According to SevenNet-0 (machine-learned potential), CoNi5 in P-62m, No. 189 has a K0 of 221 GPa.

At the DFT-PBEsol level, Ti3Ir2In3 in P-62m (remark: doubtful) shows an ab-plane electron-phonon resistivity at room temperature of 89.00 μΩ·cm, a c-axis electron-phonon resistivity at room temperature of 41.14 μΩ·cm, a λep of 0.243 and a mean free path le of conduction electrons at room temperature of 5.558 nm.

According to HLE17, ScBi2InO6 in R3, No. 146 has an average electron effective mass of 0.77 m_0.

According to SevenNet-0 (machine-learned potential), LaIrCo2 in C2/m, No. 12 has a frequency of the lowest Γ-point optical mode (negative values denote imaginary frequencies) of 55.48 1/cm.

According to WC+SOC, HfZrInAl in P4mm (on the lattice of HfTiInAl) has a DOS within ~0.2 eV of EF of 0.694 states/eV per atom and an average Fermi velocity of 4.086 10⁵ m/s.

At the PET-MAD-S 1.6 (machine-learned potential) level, RbLi2As in R-3m shows an arithmetic mean of the Voigt and Reuss shear moduli of 14.58 GPa, a Hill Young's modulus EH of 35.30 GPa, an elastic tensor component C11 of 72.18 GPa, an elastic tensor component C12 of 8.19 GPa, an elastic tensor component C13 of 1.02 GPa and an elastic tensor component C33 of 33.12 GPa.

At the hybrid DFT (HSE06) level, ZnSiN2 in R3m, No. 160 (+6.75% shear strain between [1-100] and [0001]) shows a computed VBM–CBM gap of 2.0 eV.

At the DFT (LDA) level, AlPS4 in I-4, No. 82 shows a frequency of the lowest Γ-point optical mode (negative values denote imaginary frequencies) of 109.9 1/cm.